With HSE06-D3(BJ) on r²SCAN+rVV10 geometries, we obtain for one F atom on free-standing monolayer 1H-MoS2 with O in place of one S of the upper face (activated complex for permeation) a total magnetic moment of 1 μB and a calculated gap between the highest occupied and lowest unoccupied states at Γ for a sheet supercell of 81 atoms of 0.96 eV.
Calculations on a Ga atom (bonded to 4 N at 1.94 to 1.97 Å; 3.0 Å from the defect's centre; 5.9 Å into the GaN from the interface at the Ga face (0001) of GaN) at interstitial H (charge +1; 4.7 Å into the GaN from the interface at the Ga face (0001) of GaN) in a stack of SiO2 on polar GaN surfaces with HSE06 (remark: one small model of the interface) yield an IAO partial charge on Ga in the ground state of 0.86 e.